Computed values

* Hf3Sc3Au8 [Amm2]: r²SCAN mean distance from Hf to its 5 nearest neighbours 2.863 Å
* Hf3ZrN4O2 [Amm2]: HSE mean distance from Hf to its 5 nearest neighbours 2.092 Å